DFT results

CaB2GeO6 (space group R-3, no. 148)
functional: DFT-HSE06
formation enthalpy: -2.49 eV/atom

Cu2MnZrSe4 (space group Fmm2)
functional: DFT-HSE06
formation enthalpy: -0.86 eV/atom

Mn2ZrAs2 (space group I4/mmm, no. 139)
functional: DFT-r2SCAN
formation enthalpy: -0.52 eV/atom

SnTe (space group R3m)
functional: RPA@r2SCAN
remark: doubtful: it includes the strain energy of another functional's geometry
formation enthalpy: -0.27 eV/atom
lab value: SnTe (Fm-3m): formation enthalpy -61.9 kJ/mol, or -0.321 eV/atom (298.15 K)

InAlGa4As2Sb4 (space group C2, no. 5)
functional: DFT-HSE06
formation enthalpy: -0.30 eV/atom

Zr3P2O3 (space group Cmcm, no. 63)
functional: DFT-PBEsol
formation enthalpy: -2.11 eV/atom

Cu2ThSb2 (space group P-3m1)
functional: DFT-HSE06
formation enthalpy: -0.54 eV/atom

Au2CaSr (space group Fm-3m, no. 225)
functional: DFT-r2SCAN
formation enthalpy: -0.77 eV/atom

BaNiIn (space group P63/mmc)
functional: DFT-HSE06
remark: doubtful: it includes the strain energy of another functional's geometry
formation enthalpy: -0.14 eV/atom

ScVO4 (space group P2/c)
functional: DFT-PBEsol
formation enthalpy: -2.93 eV/atom

Y2PtTe (space group R3m)
functional: DFT-HSE06
formation enthalpy: -1.46 eV/atom

Rh2TaMg (space group I4/mmm, no. 139)
functional: r2SCAN+SOC
formation enthalpy: -0.62 eV/atom